Calculated properties

We ran r2SCAN on CeB2C2 (P4/mbm, tetragonal) and found that its shear modulus is 121 GPa and its Young's modulus is 288 GPa.
We ran r²SCAN+U with independent particles and HSE06's gap, at long wavelengths on TlCrF3 (I4/mcm) (gap: HSE06, wavelength: 589, thickness: 500) and found that its long-wave refractive index by independent particles is 1.86 and its long-wave birefringence by independent particles is 0.067.
We ran PBE on MnGa3As4 (I-42m, tetragonal) and found that its net moment is 0.50 μB per atom.
When KWF7 (Cmcm, orthorhombic) is calculated with r2SCAN, the density is 2.95 g/cm³ and the cohesive energy is 4.63 eV/atom.